First-principles data

| Crystal | Symmetry | System | Functional | Remark | Result |
|---|---|---|---|---|---|
| Si-terminated PtSi(011) slab (axes b < a < c) carrying adsorbed PtCl₂(CO) | - | - | rev-vdW-DF2 | - | shortest bond from adsorbate Pt to surface Si 2.36 Å; shortest bond from adsorbate Cl to surface Si 2.19 Å; Pt-C bond length within the adsorbate 1.82 Å; C-O bond length within the adsorbate 1.15 Å; longest Pt-Cl bond length within the adsorbate 2.48 Å |
| gaseous GaMeF2⁻ | - | doublet, anion of: difluoro(methyl)gallium | ωB97X-D3(BJ) | - | zero-point energy 1.046 eV; lowest harmonic wavenumber 86 cm-1; highest harmonic wavenumber 3127 cm-1 |
| cubic BN | - | carbon replacing nitrogen, lowest formation energy configuration for each q | DD-r²SCAN | not checked against measurements | isotropic principal value of the elastic dipole (positive if it expands the crystal) (charge -1, Fermi level at the valence band top) 5.6 eV |
| 3C-SiC | F-43m | bromine replacing carbon, net charge +3 per defect, number density 1 x 10^20/cm^3, scattering by free charge carriers excluded | PBEsol (partly with r²SCAN force constants) + T-matrix and Boltzmann transport | the same calculation in r2SCAN missed its lab check on dopants that give free carriers; the defect's scattering is probably a little low; may not be converged in the phonon mesh; from a small supercell, whose images affect the defect strongly | lattice thermal conductivity at 300 K (with only the defect's force-constant change) 276 W/(m K) |
| hydroxylated anatase TiO<sub>2</sub>(001), OH_t density = 4.7 nm⁻² (t = terminal) | - | reaction O-H* + O-Ti(NMe2)3* → (O)2Ti(NMe2)2* + HNMe2 (later ligand exchange; following O-H* + Ti(NMe2)4 → O-Ti(NMe2)3* + HNMe2; the grafted Ti is bonded to one O of the surface), surface cell area 1.28 nm² | r²SCAN+rVV10 | may be largely strain | zero-point correction to the reaction energy (to the separated products) -0.01 eV |
| Si(100)-(2×1), with one OH and one H on each dimer, and every OH on the same side of the row | - | band of the antisymmetric deformation of CH3 bonded to N (the higher in wavenumber of 2 such; 3 modes per cell) at the reacting site after the step O-H* + Hf(NEtMe)4 → O-Hf(NEtMe)3* + HNEtMe, 1.2 nm² cell | rev-vdW-DF2 | not checked against measurements; the product may have lower forms | infrared intensity (per cell, field normal to the surface) 5.4 km/mol |
| m-phase HfO<sub>2</sub> (P21/c) containing yttrium at 6.25% and niobium at 6.25% of all cations | - | 0% biaxial strain relative to the polar phase's (001) plane, lowest-energy orientation for this phase, one Hf<sub>28</sub>Y<sub>2</sub>Nb<sub>2</sub>O<sub>64</sub> SQS cell | HSE06 on r²SCAN+rVV10 geometries | not checked against measurements | calculated band gap (counting any defect levels) 4.66 eV |
| monoclinic CuAl(111) surface | C2/m | outer planes as cut: AlCu/Cu/Al2/Cu2 at depths of 0.0/0.3/1.1/1.4 Å, axes: 12.1 × 4.1 × 6.9 Å | optB88-vdW//rev-vdW-DF2 | not checked against measurements | surface energy 1.42 J/m2 |